DFT results

Calculations on CHOH adsorbed on Ir(211) already carrying 9.1 CO adsorbates per square nanometre (slab cell with a surface area of 1.09 nm²) with rev-vdW-DF2 yield a shortest bond from adsorbate C to surface Ir of 1.93 Å, a C-H bond length within the adsorbate of 1.10 Å, a C-O bond length within the adsorbate of 1.30 Å and a O-H bond length within the adsorbate of 1.01 Å.